In$_5$ZnRh$_2$ (space group P4$_2$/m, No. 84), neutral In vacancy defect (Vac$_{\mathrm{In}}$) (2-fold site), 32-atom cell, from the pure elements
functional: HSE06
remark: doubtful: it includes the strain energy of another functional's geometry
ΔE$_f$: 1.55 eV

AgPd$_{12}$Mg$_3$ (space group P4/mmm, No. 123), neutral Mg vacancy defect (Vac$_{\mathrm{Mg}}$) (site 1 of 2), 32-atom cell, from the pure elements
functional: PBEsol
ΔE$_f$: 3.41 eV

Rh$_3$ScC (space group Pm-3m, No. 221), neutral O interstitial (O$_{\mathrm{i}}$), 35-atom cell, from the pure elements
functional: PBEsol
ΔE$_f$: -1.14 eV

Cd$_6$Pb$_2$Se$_5$Te$_3$ (space group P1, No. 1), neutral Cd on the Te site (Cd$_{\mathrm{Te}}$) (site 3 of 3), 32-atom cell, from the pure elements
functional: HSE06
ΔE$_f$: 2.88 eV

Cr$_6$MgP$_4$ (space group P-6m2, No. 187), neutral Mg on the Cr site (Mg$_{\mathrm{Cr}}$) (11-fold site), 33-atom cell, from the pure elements
functional: PET-OMat-S (machine-learned potential)
ΔE$_f$: 1.36 eV

gamma-Ni$_{31}$Si$_{12}$, neutral Ni vacancy defect (Vac$_{\mathrm{Ni}}$) (site 8 of 8), 43-atom cell, Si-rich
functional: LDA
remark: doubtful: it includes the strain energy of another functional's geometry
ΔE$_f$: 0.56 eV

TaHf$_2$S$_5$Te (space group P3m1, No. 156), neutral interstitial Hf (Hf$_{\mathrm{i}}$), 36-atom cell, from the pure elements
functional: HSE06+D3(BJ)
remark: doubtful: it includes the strain energy of another functional's geometry
ΔE$_f$: -2.35 eV

Ni$_3$Pd$_4$VGe$_4$ (space group Amm2, No. 38), neutral interstitial vanadium, 36-atom cell, from the pure elements
functional: PBEsol
ΔE$_f$: 1.81 eV

Zr4NbN5 (space group R-3m), neutral Nb-on-Zr antisite (site 1 of 2), 30-atom cell, from the pure elements
functional: HSE06
remark: doubtful: it includes the strain energy of another functional's geometry
ΔE$_f$: 1.27 eV

ordered RuGe$_{0.5}$Si$_{0.5}$ (space group Fm-3m, No. 225), neutral Ge on the Ru site (Ge$_{\mathrm{Ru}}$), 32-atom cell, from the pure elements
functional: HSE06
remark: doubtful: it includes the strain energy of another functional's geometry
ΔE$_f$: 5.33 eV

Au2Cu3 (space group R-3m), neutral Au vacancy, 35-atom cell, Cu-rich
functional: r2SCAN
ΔE$_f$: 1.37 eV

Bi$_3$Se$_3$O (space group P6$_3$/m, No. 176), neutral Bi on the Se site (Bi$_{\mathrm{Se}}$), 28-atom cell, from the pure elements
functional: vdW-DF3-opt2
remark: doubtful: it includes the strain energy of another functional's geometry
ΔE$_f$: 0.97 eV

Zn$_4$WHf (space group F-43m, No. 216), neutral Hf on the Zn site (Hf$_{\mathrm{Zn}}$), 24-atom cell, from the pure elements
functional: LAK
remark: doubtful: it includes the strain energy of another functional's geometry
ΔE$_f$: 1.60 eV

Fe$_9$W$_2$Sc (space group R-3m, No. 166), neutral W vacancy defect (Vac$_{\mathrm{W}}$), 36-atom cell, from the pure elements
functional: SevenNet-l3i5 (machine-learned potential)
ΔE$_f$: 2.62 eV

MnMoWV (space group F-43m, No. 216), neutral W on the Mn site (W$_{\mathrm{Mn}}$), 32-atom cell, from the pure elements
functional: PET-OMat-S (machine-learned potential)
ΔE$_f$: 0.22 eV

NiSrSi$_2$ (space group R3m, No. 160), neutral Sr vacancy defect (Vac$_{\mathrm{Sr}}$), 32-atom cell, from the pure elements
functional: BEEF-vdW
remark: doubtful: it includes the strain energy of another functional's geometry
ΔE$_f$: 2.09 eV

Ti$_2$Ba$_2$O$_5$ (space group P4/mmm, No. 123), neutral Ba vacancy defect (Vac$_{\mathrm{Ba}}$) (8-fold site), 36-atom cell, from the pure elements
functional: LDA
remark: doubtful: it includes the strain energy of another functional's geometry
ΔE$_f$: 4.11 eV

As$_3$Se$_2$ (space group R-3m, No. 166), neutral As vacancy defect (Vac$_{\mathrm{As}}$) (3-fold site), 35-atom cell, As-rich
functional: rVV10
ΔE$_f$: 0.49 eV

Ni$_4$PdPt$_4$Fe$_3$ (space group Pm, No. 6), neutral Ni vacancy defect (Vac$_{\mathrm{Ni}}$) (next to 4 Fe, 2 Ni, 2 Pd and 4 Pt), 24-atom cell, from the pure elements
functional: PET-OMat-S (machine-learned potential)
ΔE$_f$: 1.45 eV

Cu$_2$LaO$_4$ (space group I4$_1$/a, No. 88), neutral O vacancy defect (Vac$_{\mathrm{O}}$), 28-atom cell, from the pure elements
functional: MACE-MPA-0 (machine-learned potential)
ΔE$_f$: 2.35 eV

SrCaZn2Si2 (space group P-3m1), neutral Sr vacancy, 24-atom cell, from the pure elements
functional: PBEsol
ΔE$_f$: 3.50 eV

Sb6STe8, neutral Te vacancy (site 2 of 3) in a sheet, 30-atom cell, from the pure elements
functional: r2SCAN+D3(BJ)
remark: doubtful: it includes the strain energy of another functional's geometry
ΔE$_f$: 1.49 eV

Ir$_4$La$_2$AsP$_3$ (space group P-4m2, No. 115), neutral Ir vacancy defect (Vac$_{\mathrm{Ir}}$) (site 3 of 3), 30-atom cell, from the pure elements
functional: r2SCAN
ΔE$_f$: 1.30 eV

SnAlCu$_{14}$ (space group Amm2, No. 38), neutral Cu vacancy defect (Vac$_{\mathrm{Cu}}$) (site 7 of 7), 48-atom cell, from the pure elements
functional: PET-OMat-S (machine-learned potential)
ΔE$_f$: 0.83 eV